Simulation summary

Crystal  System  Theory  Remark  Result
trisilylamine adsorbed on 4H-SiC(0001), with one H on each top Si atom  molecularly adsorbed at 1.02 per nm²  r²SCAN+rVV10  -  deformation energy of the surface 0.00 eV; molecular deformation energy on adsorption 0.05 eV; interaction energy between the deformed adsorbate and the deformed surface -0.37 eV; nonlocal vdW term of the adsorption energy -0.31 eV
GeH$_{4}$ on Si(110) whose top Si atoms each carry one H  molecularly adsorbed at 0.80 per nm²  r²SCAN+rVV10  -  deformation energy of the surface 0.00 eV; molecular deformation energy on adsorption 0.00 eV; interaction energy between the deformed adsorbate and the deformed surface -0.15 eV; nonlocal vdW term of the adsorption energy -0.10 eV; adsorption-induced change in zero-point energy 0.02 eV; largest harmonic wavenumber of the adsorbed species 2169 cm-1
NH$_{3}$ on amorphous SiO$_{2}$ bearing 2.1 nm⁻² –OSi(CH3)3 and 2.1 nm⁻² OH  molecularly adsorbed at 0.69 per nm²  r²SCAN+rVV10  distant slab atoms move, so it may depend on the cell's size; one small patch, and a learned potential made the glass; the surface is metastable, as it has a lower form  deformation energy of the surface 0.25 eV; molecular deformation energy on adsorption 0.00 eV; interaction energy between the deformed adsorbate and the deformed surface -0.94 eV; nonlocal vdW term of the adsorption energy -0.15 eV; adsorption-induced change in zero-point energy 0.10 eV; largest harmonic wavenumber of the adsorbed species 3575 cm-1
atomic Cl adsorbed on bare amorphous InGaZnO4  coverage 0.86 per nm²  r²SCAN+rVV10  the gap nearly closes, so it's sensitive to the cell and method; one small patch, and a learned potential made the glass  deformation energy of the surface 1.27 eV; interaction energy between the deformed adsorbate and the deformed surface -3.31 eV; nonlocal vdW term of the adsorption energy -0.12 eV; adsorption-induced change in zero-point energy 0.03 eV; largest harmonic wavenumber of the adsorbed species 297 cm-1